DFT results

NbCo2Ru in P4/mmm; DFT (r2SCAN) (remark: With all its spins parallel, the crystal lies 62 meV per spin above this order in r2SCAN, which is far less than in the model. So its spins don't follow the model, and none of these values can be relied on); mean spins with what they induce (Co): 1.31 μB
orthorhombic NaMnO₂; DFT (r2SCAN); mean spins with what they induce (Mn): 3.91 μB
CoRu4Al5 in P4/mmm; DFT (r2SCAN); mean spins with what they induce (Co): 0.53 μB
Ni₂FeSbO₆ in R3, No. 146; DFT (r2SCAN); mean spins with what they induce (Fe): 4.85 μB
Ba₈Rh₃RuO₁₆ in I4/mmm, No. 139; DFT (r2SCAN); mean spins with what they induce (Ru): 2.85 μB
LaCrS₃ in Pnma, No. 62; DFT (r2SCAN); mean spins with what they induce (Cr): 3 μB
Sc₂Co₃Si in P6₃/mmc, No. 194; DFT (r2SCAN) (remark: With all its spins parallel, the crystal lies 6.2 meV per spin above this order in r2SCAN, which is far more than in the model. So its spins don't follow the model, and none of these values can be relied on); mean spins with what they induce (Co): 1.01 μB
Ni₄Fe₄PdS₈ in F-43m, No. 216; DFT (r2SCAN); mean spins with what they induce (Fe): 3.4 μB
Ba₃MnNb₂O₉ in P-3m1, No. 164; r2SCAN+U; mean spins with what they induce (Mn): 5 μB
CsFeBr₄ in Pnma, No. 62; r2SCAN+U+rVV10; mean spins with what they induce (Fe): 5 μB
Y2VGa6 in P-3m1; DFT (r2SCAN); mean spins with what they induce (V): 2.3 μB
RbCoCl₃ in P6₃/mmc, No. 194; r2SCAN+U+rVV10; mean spins with what they induce (Co): 3 μB
SrCoN₃ in C2/m, No. 12; DFT (r2SCAN) (remark: With all its spins parallel, the crystal lies 80 meV per spin above this order in r2SCAN, which is far less than in the model. So its spins don't follow the model, and none of these values can be relied on); mean spins with what they induce (Co): 0.62 μB
BaLaZnRuO₆ in P1, No. 1; DFT (r2SCAN); mean spins with what they induce (Ru): 3 μB
NiRhIrPt in P4mm, No. 99; DFT (r2SCAN) (remark: With all its spins parallel, the crystal lies 2.6 meV per spin above this order in r2SCAN, which is far less than in the model. So its spins don't follow the model, and none of these values can be relied on); mean spins with what they induce (Ni): 0.81 μB; mean spins with what they induce (Rh): 0.33 μB
K₃NaFeCl₆ in C2/c, No. 15; r2SCAN+U+rVV10; mean spins with what they induce (Fe): 4 μB
Hf₂MnAu in P4/mmm, No. 123; DFT (r2SCAN); mean spins with what they induce (Mn): 2 μB
Rb₂OsCl₆ in I4/mmm, No. 139; r2SCAN+rVV10; mean spins with what they induce (Os): 2 μB
Mg₂Co₂Si in P4/mbm, No. 127; DFT (r2SCAN) (remark: With all its spins parallel, the crystal lies 15 meV per spin above this order in r2SCAN, which is far more than in the model. So its spins don't follow the model, and none of these values can be relied on); mean spins with what they induce (Co): 0.97 μB
K₆Co₂O₇ in P2₁/c, No. 14; DFT (r2SCAN); mean spins with what they induce (Co): 4.73 μB
Ba₂PrRuO₆ in Fm-3m, No. 225; DFT (r2SCAN); mean spins with what they induce (Ru): 2.9 μB
Na₄CoO₃ in Cc, No. 9; r2SCAN+U; mean spins with what they induce (Co): 3 μB
Ra₂AcOsO₆ in Fm-3m, No. 225; DFT (r2SCAN); mean spins with what they induce (Os): 2.89 μB
Ba₂LaMoO₆ in P2₁/c, No. 14; r2SCAN+U; mean spins with what they induce (Mo): 1 μB
CsGdBeTe₃ in Cmcm, No. 63; r2SCAN+rVV10; mean spins with what they induce (Gd): 7 μB
schafarzikite-type MnSb₂O₄; DFT (r2SCAN); mean spins with what they induce (Mn): 4.96 μB
La₂Co₂SnC in Immm, No. 71; DFT (r2SCAN) (remark: With all its spins parallel, the crystal lies 21 meV per spin above this order in r2SCAN, which is far less than in the model. So its spins don't follow the model, and none of these values can be relied on); mean spins with what they induce (Co): 0.73 μB
Ti₂Fe₂Co₂InGa in P-4m2, No. 115; DFT (r2SCAN); mean spins with what they induce (Fe): 1.49 μB; mean spins with what they induce (Co): 0.75 μB
Mg₁₄ZnNiO₁₆ in Pmmm, No. 47; DFT (r2SCAN); mean spins with what they induce (Ni): 1.93 μB
EuIrIn4 in Cmcm; r2SCAN+U; mean spins with what they induce (Eu): 7.12 μB
Sr₂YWO₆ in P2₁/c, No. 14; r2SCAN+U; mean spins with what they induce (W): 1 μB
BaScSn in P4/nmm, No. 129; DFT (r2SCAN); mean spins with what they induce (Sc): 0.89 μB